First-principles data

Within PBEsol, Te8 V1 Zr1 (space group #89) (-1% uniaxial deformation along [110]) is found to have a cell parameter a of 6.406 angstrom, a lattice parameter c of 6.907 angstrom, a crystallographic density D_x of 6.813 g/cm³, a nearest-neighbor distance averaged over all atoms of 2.825 angstrom, a shortest Te–X distance (X in the first shell) of 2.813 angstrom and a longest Te–X distance (X = first-shell neighbor) of 2.936 angstrom.

Within LDA, Cd4HgTe5 (space group Imm2) is found to have an electron band mass of 0.03 m₀.

Al1 As3 Ga2 (space group #156) was studied in GFN1-xTB (tight binding), where its Hill shear modulus equals 28.55 GPa, its E_VRH equals 73.54 GPa, its Hill-averaged Poisson ratio equals 0.288, its empirically predicted hardness H_V equals 4.311 GPa, its longitudinal acoustic velocity (polycrystalline average) equals 4.534 km s⁻¹ and its transverse elastic wave velocity in the polycrystal equals 2.474 km s⁻¹.

B2 C1 Ge1 Pb1 (space group #46) (under an applied pressure of 6 GPa) was studied in PBE (remark: doubtful), where its mean density of states in a window of roughly ±0.2 eV centred on E_F equals 0.157 states/eV per atom.

Within PBE+U, Ga1 Gd2 Ru2 (space group #64) is found to have a magnetic moment of 2.83 Bohr magnetons per atom.

Ag2TaNbO6 (space group P4/mmm) (on the lattice of K2TaNbO6) was studied in PBE, where its lowest optical-branch frequency at the BZ center (negative for an imaginary mode) equals -205.5 1/cm.

Within LDA, MnCoPtNi (space group Pmmm) (+3% biaxial strain in the (001) plane) is found to have a mean density of states in a window of roughly ±0.2 eV centred on E_F of 1.308 states/eV per atom, a Fermi velocity averaged over the Fermi surface of 2.427 10⁵ m/s, a degree of spin polarisation around E_F of 22.49 % and a largest single-site spin moment (m_max) of 2.763 Bohr magnetons.

Within PBE, Ge3 Mn1 Ni4 (space group #139) (using the Ni₄MnCu₃ cell parameters) is found to have a nearest-neighbor distance averaged over all atoms of 2.519 angstrom and a mean Ge-site bond distance (CN = 12) of 2.533 angstrom.